- La₂Zr₂O₇ in Fd3̄m, Zn substitutional on Zr, site fraction 1/8: r2SCAN+D3(BJ)-ATM net spin magnetisation per cell 2 μB, largest local magnetic moment (spin contribution) 0.271 μB
- ordered MgSn₀.₅Ge₀.₅N₂ in Pmn2₁, In substitutional on Sn, site fraction 1/4: hybrid DFT (HSE06) calculated largest eigenvalue gap in the neighborhood of the Fermi level 1.624 eV, calculated HOMO-LUMO gap 0.917 eV, net spin magnetisation per cell 1 μB, largest local magnetic moment (spin contribution) 0.581 μB
- ordered Ga₀.₇₅Al₀.₂₅P₀.₂₅As₀.₇₅(112̄0) surface in P3m1, 9.9 Å thick: DFT-PBEsol CBM depth below vacuum 3.99 eV
- V2Ir9Ni in P4/mmm, neutral Ir vacancy (site 2 of 4), 48-atom cell, from the pure elements: DFT-PBEsol E_form 3.14 eV
- In₃Al₄AsSb₆ in Cm, Sn substitutional on Al (site 3 of 4), site fraction 1/12: DFT (r2SCAN) a-axis lattice constant 7.736 Å, cell parameter along the b axis 4.467 Å, unit-cell edge length c 25.53 Å, average distance from the dopant site to its 4 nearest neighbors 2.875 Å, per-atom volume change ΔV/V_0 1.494 %
- YRhZn in P-62m, (10-10) surface, 6.1 Å film: r2SCAN+rVV10 workfunction 3.39 eV
- SrSeO₄(001) surface in P2₁/c, 10.4 Å thick: PBEsol+D3(BJ) CBM depth below vacuum 3.49 eV
- WTi2SiC4 in Pm: HISS density of electronic states g(E) within roughly 0.4 eV on either side of the Fermi level 0.201 states/eV per atom
- Mn₂Ga₂Si in P3̄m1: MS-B86bl calculated band-gap energy 0.00 eV
- Sc3Ir2Ni in P4/mmm, (101) surface, 12.0 Å film: vdW-DF-cx workfunction 2.69 eV
- CuNbO₃(010) surface in P1̄, 9.0 Å thick: hybrid DFT (HSE06) calculated band-gap energy 2.42 eV; vs observed: bulk CuNbO3 (C2/m): band gap = 2.0 eV (approximate value)
- Ta8CdRh23 in P4/mmm: DFT (r2SCAN) a-axis lattice constant 7.791 Å, unit-cell edge length c 7.687 Å